First-principles data

1. a-InGaO (In:Ga = 2:1), O atom (bonded to 3 In; 3.04 Å from the defect) at an O vacancy holding one H (charge -1; as H on metal; the missing O was bonded to 1 In and 2 Ga; nearest metals In at 1.5 Å, Ga at 2.1 Å, Ga at 2.1 Å, In at 3.2 Å and Ga at 3.4 Å): r²SCAN (remark: such values missed their lab check; a learned potential made the glass; the structure isn't a minimum in HSE06; it may ionize in a larger cell; metals trap two of the electrons, and in HSE06 such forms are almost never as stable as charge +1) nuclear quadrupole coupling constant C_Q of ¹⁷O 4.62 MHz, electric field gradient asymmetry parameter 0.08
2. amorphous Ga-Zn oxide (Ga:Zn = 1:1), O atom (bonded to 2 Ga and 1 Zn; 3.67 Å from the defect) at interstitial H (charge -1; as a hydroxyl; nearest metals Zn at 2.3 Å, Zn at 2.5 Å, Zn at 2.6 Å, Zn at 2.6 Å and Ga at 2.8 Å): r²SCAN (remark: such values missed their lab check; a learned potential made the glass; metals trap two of the electrons) nuclear quadrupole coupling constant C_Q of ¹⁷O 5.46 MHz, electric field gradient asymmetry parameter 0.52